Cs3K2IrO6 in C2/m | r2SCAN | Ir quadrupolar coupling magnitude: 213 MHz | frequency of the uppermost Ir NQR line: 110 MHz
Ta2AuAl3 in P63/mmc, 197Au Mössbauer effect | r2SCAN | Au quadrupole splitting: 0.62 mm/s | Vzz(Au): 5.82 ×10²¹ V/m² | Au quadrupolar asymmetry parameter ηQ: 0.00
Na4CuAuP2 in C2/m | r2SCAN shifted to the HSE06 gap | optical absorption coefficient for vertical transitions at a wavelength of 589 nm: 27 per μm
Y2Co3Ge in R-3m | r2SCAN+SOC | magnetocrystalline anisotropy constant: -0.21 MJ/m³ | MCA energy: -0.043 meV per magnetic atom
Bi2Se3 monolayer supported on VSe2 | r2SCAN+rVV10 | vacuum level with the sheet relative to that without it: -0.043 eV
MoNiAsO in Pmmn | r2SCAN | As 4p PDOS per atom integrated over occupied states: 3.5 | occupied As 4p band center relative to the Fermi level: -4.86 eV | O 2p PDOS per atom integrated over occupied states: 4.7 | occupied O 2p band center relative to the Fermi level: -5.91 eV
Mn3Ga2Al in Cmmm | r2SCAN+SOC | MCA energy: 0.0028 meV per magnetic atom
V2OF5 in P1 | r2SCAN+U | square root of the a-axis mean-square displacement of V at 298 K: 0.071 angstrom | √⟨u_b²⟩ of V at 298 K: 0.070 angstrom | rms displacement of V along c at 298 K: 0.069 angstrom | square root of the a-axis mean-square displacement of O at 298 K: 0.090 angstrom | √⟨u_b²⟩ of O at 298 K: 0.091 angstrom | rms displacement of O along c at 298 K: 0.086 angstrom